First-principles data

Calculations on an F atom (in F5W; bonded to W; 2.8 Å above the adsorbate-free surface's top heavy atom) of the adsorbed product of the step WF6 → WF5* + F* on clean monoclinic HfO₂(1̄11) surface (coverage 0.76 per nm²) with PBEsol ΔSCF on r2SCAN+rVV10 geometries (remark: its lab check passed, but had no case like this; the product may have lower forms) yield a core-level F 1s binding energy (from the vacuum level of the adsorbate-free surface, calibrated to one measured line) of 690.09 eV.